Simulation summary

1. interstitial O in amorphous InGaZnO4, at a site where it rests at charge 0 as a peroxide ion, with O bonded to Ga at 1.88 Å, Zn at 1.98 Å, and O bonded to Zn at 2.02 Å, In at 2.45 Å: r2SCAN (remark: a learned potential made the glass; not checked against measurements, and a related check on crystals missed; a single hole may be bound too weakly; one site in one model; includes a lasting rearrangement of the glass) (0/1-) charge transition level below the CBM 0.80 eV, (1-/2-) charge transition level below the CBM 1.15 eV, (0/1-) charge transition level above the VBM 0.65 eV, (1-/2-) charge transition level above the VBM 0.30 eV
2. pristine Co(0001), ordered monolayer of the amine C6H7N (R-NH2 → RNH2*, R = phenyl): rev-vdW-DF2 (remark: not checked against measurements; a small difference, which magnifies errors) incremental reaction energy per added molecule (3.17 → 3.81 nm⁻², negative if exothermic) -0.8 eV, incremental reaction energy per added molecule (3.81 → 4.76 nm⁻², negative if exothermic) 0.4 eV